1. monoclinic HfO2 [P21/c], Al on Hf's site next to S on O's site: PBE0 (remark: the host may rearrange around Al_Hf–S_O(+5); Al_Hf–S_O(+5) may not be converged; the host may rearrange around S_O(+6); S_O(+6) may not be converged; a level of Al_Hf–S_O may be missing) pairing energy for Al$_\text{Hf}^{-}$ + S$_\text{O}^{6+}$ ⇌ (Al$_\text{Hf}$-S$_\text{O}$)$^{5+}$ (positive means attraction) 3.79 eV
2. HfZrO4 [Pc], Sr on Hf's site next to W on Hf's site, an ordered alloy: r2SCAN (remark: some electrons of Sr_Hf–W_Hf(-6) may be the host's own; Sr_Hf–W_Hf(-6) may not be converged; some electrons of W_Hf(-4) may be the host's own) pairing energy for Sr$_\text{Hf}^{2-}$ + W$_\text{Hf}^{4-}$ ⇌ (Sr$_\text{Hf}$-W$_\text{Hf}$)$^{6-}$ (positive means attraction) -0.49 eV
3. alpha-Al2O3 [R-3c], C on Al's site next to Mg on Al's site: HSE06 (remark: C_Al–Mg_Al(-4) has rearranged away from the named sites; the host may rearrange around C_Al–Mg_Al(-4); C_Al–Mg_Al(-4) may not be converged; the host may rearrange around C_Al(-3)) pairing energy for C$_\text{Al}^{3-}$ + Mg$_\text{Al}^{-}$ ⇌ (C$_\text{Al}$-Mg$_\text{Al}$)$^{4-}$ (positive means attraction) -0.78 eV
4. monoclinic zirconium dioxide [P2$_1$/c], pair made of a Mg-for-Zr substitution and a Nb-for-Zr substitution: PBE0 (remark: the host may rearrange around Mg_Zr–Nb_Zr(+2); the host may rearrange around Mg_Zr(+1)) pairing energy for Mg$_\text{Zr}^{+}$ + Nb$_\text{Zr}^{+}$ ⇌ (Mg$_\text{Zr}$-Nb$_\text{Zr}$)$^{2+}$ (positive means attraction) 0.01 eV
5. InGaZnO4 [P2/m], N on O's site next to Sn on Ga's site, an ordered alloy: PBE0 pairing energy for N$_\text{O}^{0}$ + Sn$_\text{Ga}^{+}$ ⇌ (N$_\text{O}$-Sn$_\text{Ga}$)$^{+}$ (positive means attraction) 0.00 eV, pairing energy for N$_\text{O}^{-}$ + Sn$_\text{Ga}^{+}$ ⇌ (N$_\text{O}$-Sn$_\text{Ga}$)$^{0}$ (positive means attraction) 0.81 eV
6. low quartz (silicon dioxide), pair made of a Mg-for-Si substitution and a Zr-for-Si substitution: r2SCAN (remark: Mg_Si–Zr_Si(0) has rearranged away from the named sites; the host may rearrange around Mg_Si–Zr_Si(0); the host may rearrange around Mg_Si(0)) pairing energy for Mg$_\text{Si}^{0}$ + Zr$_\text{Si}^{0}$ ⇌ (Mg$_\text{Si}$-Zr$_\text{Si}$)$^{0}$ (positive means attraction) 1.76 eV
7. monoclinic gallium(III) oxide, pair made of an Al-for-Ga substitution and a C-for-O substitution: HSE06 (remark: Al_Ga–C_O(+4) has rearranged away from the named sites) pairing energy for Al$_\text{Ga}^{0}$ + C$_\text{O}^{4+}$ ⇌ (Al$_\text{Ga}$-C$_\text{O}$)$^{4+}$ (positive means attraction) -0.18 eV
8. wurtzite gallium(III) nitride [P6$_3$mc], pair made of the F interstitial and the H interstitial: HSE06 (remark: F_i–H_i can rearrange into a lower defect; F_i can rearrange into a lower defect) pairing energy for F$_\text{i}^{0}$ + H$_\text{i}^{+}$ ⇌ (F$_\text{i}$-H$_\text{i}$)$^{+}$ (positive means attraction) 0.81 eV, pairing energy for F$_\text{i}^{-}$ + H$_\text{i}^{+}$ ⇌ (F$_\text{i}$-H$_\text{i}$)$^{0}$ (positive means attraction) 1.40 eV
9. zinc-blende gallium(III) arsenide [F$\bar{4}$3m], pair made of a Mg-for-Ga substitution and a Si-for-As substitution: r2SCAN pairing energy for Mg$_\text{Ga}^{-}$ + Si$_\text{As}^{-}$ ⇌ (Mg$_\text{Ga}$-Si$_\text{As}$)$^{2-}$ (positive means attraction) -0.87 eV
10. 4H-SiC [P63mc], interstitial C next to interstitial C: HSE06 pairing energy for C$_\text{i}^{+}$ + C$_\text{i}^{+}$ ⇌ (C$_\text{i}$-C$_\text{i}$)$^{2+}$ (positive means attraction) 3.32 eV, pairing energy for C$_\text{i}^{0}$ + C$_\text{i}^{+}$ ⇌ (C$_\text{i}$-C$_\text{i}$)$^{+}$ (positive means attraction) 4.56 eV, pairing energy for C$_\text{i}^{0}$ + C$_\text{i}^{0}$ ⇌ (C$_\text{i}$-C$_\text{i}$)$^{0}$ (positive means attraction) 5.38 eV